DFT results

Bi1 In2 S4 in P4/nnc, T = 600 K
functional: r2SCAN+rVV10
lattice contribution to the thermal conductivity along a within one grain of size 100 nm: 0.78 W/mK
intragranular κ_lat along the b axis (grain size 100 nm): 0.78 W/mK
phonon thermal conductivity in the c direction inside one 100 nm grain: 1.3 W/mK

Cu3 La1 S3 in P-31m, T = 300 K
functional: r2SCAN
lattice contribution to the thermal conductivity along a within one grain of size 100 nm: 1.3 W/mK
intragranular κ_lat along the b axis (grain size 100 nm): 1.3 W/mK
phonon thermal conductivity in the c direction inside one 100 nm grain: 1.1 W/mK

Ba2 Cu1 O2 Se1 in P4/mmm, T = 300 K
functional: r2SCAN
lattice contribution to the thermal conductivity along a within one grain of size 100 nm: 4.0 W/mK
intragranular κ_lat along the b axis (grain size 100 nm): 4.0 W/mK
phonon thermal conductivity in the c direction inside one 100 nm grain: 1.7 W/mK

Hf1 O6 Sr1 W1 in P-31c, T = 600 K
functional: r2SCAN
lattice contribution to the thermal conductivity along a within one grain of size 100 nm: 2.0 W/mK
intragranular κ_lat along the b axis (grain size 100 nm): 2.0 W/mK
phonon thermal conductivity in the c direction inside one 100 nm grain: 1.2 W/mK

Li₆TeO₆ (lithium orthotellurate) in R-3, T = 300 K
functional: r2SCAN
lattice contribution to the thermal conductivity along a within one grain of size 100 nm: 3.4 W/mK
intragranular κ_lat along the b axis (grain size 100 nm): 3.4 W/mK
phonon thermal conductivity in the c direction inside one 100 nm grain: 3.0 W/mK

Ba3 Co1 O9 Ru2 in P-3m1, T = 300 K
functional: r2SCAN+U
lattice contribution to the thermal conductivity along a within one grain of size 100 nm: 4.5 W/mK
intragranular κ_lat along the b axis (grain size 100 nm): 4.5 W/mK
phonon thermal conductivity in the c direction inside one 100 nm grain: 4.1 W/mK

M'-dysprosium orthotantalate, T = 300 K
functional: r2SCAN
lattice contribution to the thermal conductivity along a within one grain of size 100 nm: 5.2 W/mK
intragranular κ_lat along the b axis (grain size 100 nm): 3.7 W/mK
phonon thermal conductivity in the c direction inside one 100 nm grain: 5.4 W/mK

B6 Ga1 O18 Sc1 Sr6 in R-3, T = 600 K
functional: r2SCAN
lattice contribution to the thermal conductivity along a within one grain of size 100 nm: 1.3 W/mK
intragranular κ_lat along the b axis (grain size 100 nm): 1.3 W/mK
phonon thermal conductivity in the c direction inside one 100 nm grain: 1.7 W/mK

B1 Ba1 Li1 S3 in P2₁/c, T = 300 K
functional: r2SCAN
lattice contribution to the thermal conductivity along a within one grain of size 100 nm: 0.60 W/mK
intragranular κ_lat along the b axis (grain size 100 nm): 0.70 W/mK
phonon thermal conductivity in the c direction inside one 100 nm grain: 0.65 W/mK

Cu2 O4 Sr1 in I4₁/a, T = 600 K
functional: r2SCAN
lattice contribution to the thermal conductivity along a within one grain of size 100 nm: 4.8 W/mK
intragranular κ_lat along the b axis (grain size 100 nm): 4.8 W/mK
phonon thermal conductivity in the c direction inside one 100 nm grain: 5.2 W/mK

YO2 in P-1, at 300 K
functional: r2SCAN
lattice contribution to the thermal conductivity along a within one grain of size 100 nm: 4.9 W/mK
intragranular κ_lat along the b axis (grain size 100 nm): 3.5 W/mK
phonon thermal conductivity in the c direction inside one 100 nm grain: 3.6 W/mK

Ba1 O5 Pd1 Tb2 in P4/mbm, T = 600 K
functional: r2SCAN
lattice contribution to the thermal conductivity along a within one grain of size 100 nm: 1.6 W/mK
intragranular κ_lat along the b axis (grain size 100 nm): 1.6 W/mK
phonon thermal conductivity in the c direction inside one 100 nm grain: 2.0 W/mK

Fe1 O1 Se1 in P2₁/c, T = 300 K
functional: r2SCAN
lattice contribution to the thermal conductivity along a within one grain of size 100 nm: 1.5 W/mK
intragranular κ_lat along the b axis (grain size 100 nm): 1.8 W/mK
phonon thermal conductivity in the c direction inside one 100 nm grain: 2.0 W/mK

Ag2 Ge1 S4 Sn1 in Pmn2₁, T = 300 K
functional: r2SCAN
lattice contribution to the thermal conductivity along a within one grain of size 100 nm: 0.69 W/mK
intragranular κ_lat along the b axis (grain size 100 nm): 0.45 W/mK
phonon thermal conductivity in the c direction inside one 100 nm grain: 0.64 W/mK

KLiMnO2 in C2/m, at 300 K
functional: r2SCAN+U
lattice contribution to the thermal conductivity along a within one grain of size 100 nm: 1.9 W/mK
intragranular κ_lat along the b axis (grain size 100 nm): 3.2 W/mK
phonon thermal conductivity in the c direction inside one 100 nm grain: 1.7 W/mK

Cl2 O7 Sm2 Ta2 in C2/m, T = 600 K
functional: r2SCAN
lattice contribution to the thermal conductivity along a within one grain of size 100 nm: 1.8 W/mK
intragranular κ_lat along the b axis (grain size 100 nm): 4.3 W/mK
phonon thermal conductivity in the c direction inside one 100 nm grain: 1.9 W/mK